| Crystal | Symmetry | Method | Result |
|---|---|---|---|
| Cm2GeMoO8 | I-4 | r2SCAN | E_form -2.77 eV per atom |
| Ba2PaS6Tl3 | #12 | r²SCAN+rVV10 | B/G 2.07; vl 3.11 km/s; transverse wave speed cT 1.69 km/s; mean sound speed 1.88 km/s; characteristic Debye temperature Θ 180 K; minimum lattice thermal conductivity κ_min 0.37 W m⁻¹ K⁻¹ |
| Ti5MnRh4 | P4/mmm | r2SCAN | bulk modulus B 195 GPa |
| Al2Mg2Pt3 | #166 | r2SCAN | small-sphere absorption in water over the 400–700 nm range 21 μm²/μm³; small-sphere absorption in water over the 700–1350 nm range 5.6 μm²/μm³ |
| La2Pd2Ag3 | C2/m | r2SCAN | stiffness coefficient c46 5.2 GPa |
| NpO2 | #225 | r²SCAN+U | energy separation between the spin-up and spin-down valence band maxima 1.59 eV; CBM offset between the two spin channels 0.88 eV |
| Ca5Ge2P | #140 | r2SCAN | bulk modulus B 45 GPa |
| AuGa3Y2 | #69 | r2SCAN | average Bader volume per Y atom 16.1 Å3; average Bader volume per Au atom 27.8 Å3; average Bader volume per Ga atom 21.6 Å3 |